MnFe$_{2}$Co (space group #99), (110) surface plane, thickness t = 7.9 Å
functional: DFT-PBEsol
specific surface energy: 3.0 J/m²

MgCdZnO$_{3}$ (space group #156), (11$\bar{2}$0) surface plane, thickness t = 5.0 Å
functional: MACE-MPA-0 (machine-learned potential)
specific surface energy: 0.9 J/m²

W5Mo2 (space group Fmmm), (100) surface, 7.9 Å film
functional: DFT-r2SCAN
remark: doubtful: it includes the strain energy of another functional's geometry
specific surface energy: 4.1 J/m²

fcc La, (111) surface plane, thickness t = 11.8 Å
functional: SevenNet-0 (machine-learned potential)
specific surface energy: 0.4 J/m²

hcp Co, (0001) surface plane, thickness t = 5.9 Å
functional: SevenNet-0 (machine-learned potential)
specific surface energy: 1.9 J/m²
experimental value: Co (β (HCP), P63/mmc): mean surface energy 2.1 J/m²

baddeleyite-type NbNO, (001) surface plane, thickness t = 10.3 Å
functional: DFT (LDA)
remark: doubtful: it includes the strain energy of another functional's geometry
specific surface energy: 2.1 J/m²

Sb3N5 (space group Cmcm), (001) surface, 5.2 Å film
functional: DFT-PBE
remark: doubtful: it includes the strain energy of another functional's geometry
specific surface energy: 1.5 J/m²

InGaAlAs$_{3}$ (space group #156), (11$\bar{2}$0) surface plane, thickness t = 6.2 Å
functional: DFT-PBEsol
remark: doubtful: it includes the strain energy of another functional's geometry
specific surface energy: 0.7 J/m²

ZrTiGe$_{2}$Si$_{2}$ (space group #5), (100) surface plane, thickness t = 8.7 Å
functional: DFT-PBE
remark: doubtful: it includes the strain energy of another functional's geometry
specific surface energy: 1.4 J/m²

TiWO$_{5}$ (space group #31), (100) surface plane, thickness t = 3.8 Å
functional: WC
remark: doubtful: it includes the strain energy of another functional's geometry
specific surface energy: 0.5 J/m²

B2 CoAl (space group Pm-3m), (110) surface, 6.0 Å film
functional: MACE-MPA-0 (machine-learned potential)
specific surface energy: 2.1 J/m²

HfTi2 (space group P-6m2), (11-20) surface, 11.6 Å film
functional: PBE+rVV10L
remark: doubtful: it includes the strain energy of another functional's geometry
specific surface energy: 2.2 J/m²

Cr$_{3}$GeN (space group #113), (100) surface plane, thickness t = 5.3 Å
functional: DFT (LDA)
remark: doubtful: it includes the strain energy of another functional's geometry
specific surface energy: 2.3 J/m²

Nb$_{3}$Te$_{4}$ (space group #176), (0001) surface plane, thickness t = 7.2 Å
functional: r²SCAN+rVV10
remark: doubtful: it includes the strain energy of another functional's geometry
specific surface energy: 1.0 J/m²

Mg$_{3}$ZnO$_{4}$ (space group #166), (11$\bar{2}$0) surface plane, thickness t = 6.0 Å
functional: PET-OMAD-S+D3(BJ) (machine-learned potential)
specific surface energy: 2.6 J/m²

LuS (space group P63/mmc), (10-10) surface, 15.7 Å film
functional: DFT-r2SCAN
specific surface energy: 1.0 J/m²

W$_{2}$MoGe$_{2}$Si$_{4}$ (space group #44), (010) surface plane, thickness t = 19.6 Å
functional: DFT-PBE
specific surface energy: 2.2 J/m²

half-Heusler TiPtGe (space group #216), (110) surface plane, thickness t = 10.4 Å
functional: WC
remark: doubtful: it includes the strain energy of another functional's geometry
specific surface energy: 2.2 J/m²

hcp Ag (space group #194), (0001) surface plane, thickness t = 9.5 Å
functional: DFT-PBEsol
specific surface energy: 1.0 J/m²
experimental value: Ag (Fm-3m): mean surface energy 1.14 J/m²

Pt$_{2}$NiTe$_{3}$ (space group #12), (100) surface plane, thickness t = 8.3 Å
functional: DFT-PBEsol
specific surface energy: 0.6 J/m²

zinc-blende CdTe, (110) surface plane, thickness t = 9.4 Å
functional: PET-OMAD-S+D3(BJ) (machine-learned potential)
specific surface energy: 0.5 J/m²

Al3AsSb2 (space group Imm2), (010) surface, 6.4 Å film
functional: rSCAN
remark: doubtful: it includes the strain energy of another functional's geometry
specific surface energy: 0.7 J/m²

rock-salt PbSe (space group Fm-3m), (110) surface, 17.4 Å film
functional: DFT-PBEsol
specific surface energy: 0.4 J/m²

Ti$_{3}$S$_{4}$ (space group #176), (0001) surface plane, thickness t = 6.7 Å
functional: DFT-PBE
remark: doubtful: it includes the strain energy of another functional's geometry
specific surface energy: 0.9 J/m²